Computed values

Task: estimate the DFT (r2SCAN) result for ZrCu2Cd (space group Fm-3m).
Answer: second-order elastic constant C11 174 GPa, second-order elastic constant C12 104 GPa and second-order elastic constant C44 81.5 GPa

Q: What does DFT (r2SCAN) give for Mg3W2Al18 (space group Fd-3m)?
A: The small-sphere absorption in water over the 400–700 nm range is 8.3 μm²/μm³ and the small-sphere absorption in water over the 700–1350 nm range is 2.7 μm²/μm³.

Q: What does DFT (r2SCAN) give for Y2Cu2Al (space group Immm)?
A: The mean net atomic charge of Y from Bader analysis is 1.52 e, the mean net atomic charge of Cu from Bader analysis is -1.50 e and the mean net atomic charge of Al from Bader analysis is -0.05 e.

Q: What does r2SCAN+rVV10 give for ZrSnBi (space group P4/nmm)?
A: The bulk modulus B is 90 GPa.

Task: estimate the r2SCAN with spin–orbit coupling result for RbAgBaBr4 (space group P21/m).
Answer: hole-band spin splitting 0.00 meV, valence-band spin-splitting coefficient α 0.00 eV Å, spin splitting of the conduction band 0.00 meV and conduction-band spin-splitting constant α 0.00 eV Å

Q: What does DFT (r2SCAN) give for La8CoRh2 (space group C2/m) (remark: metallic, and in good metals electrons carry most of the heat)?
A: The bulk/shear modulus ratio is 2.19, the compressional wave velocity is 2.54 km s⁻¹, the shear wave velocity is 1.35 km s⁻¹, the average elastic wave velocity v_m is 1.51 km s⁻¹, the Debye temp. is 143 K and the minimum lattice thermal conductivity is 0.29 W m⁻¹ K⁻¹.

Task: estimate the DFT (r2SCAN) result for Mg2SnSiN4 (space group I-42m).
Answer: principal component of the electric field gradient at the magnesium site -1.32 ×10²¹ V/m², η of the EFG at Mg 0.00, unsigned quadrupole coupling constant (QCC) of Mg 6.33 MHz, max. NQR freq. (Mg) 1.90 MHz, principal component of the electric field gradient at the tin site 10.2 ×10²¹ V/m² and η of the EFG at Sn 0.00

Task: estimate the hybrid DFT (HSE06) result for Na2Pb3NpSe6 (space group C2/m).
Answer: computed bandgap energy 1.62 eV

Q: What does r2SCAN+rVV10 give for C7H4BrN3O2 (space group P21/c)?
A: The energy offset between the first and second valence bands is 0.00 eV.

Task: estimate the DFT (r2SCAN) result for TaNiAu (space group C2/m).
Answer: lightness in the CIE L*a*b* color space 77, a* (CIELAB colour) 1, b* (CIELAB color) -3 and chroma C* 3

Q: What does DFT (r2SCAN) give for Sc3Au4Zn2 (space group C2/m)?
A: The principal component of the electric field gradient at the zinc site is -2.28 ×10²¹ V/m², the η of the EFG at Zn is 0.60, the unsigned quadrupole coupling constant (QCC) of Zn is 6.71 MHz and the max. NQR freq. (Zn) is 1.90 MHz.

Q: What does DFT (r2SCAN) give for KPdNp2S4 (space group Cmcm)?
A: The saturation magnetization is 0.42 T and the spin polarization of the density of states at the Fermi level is 71 %.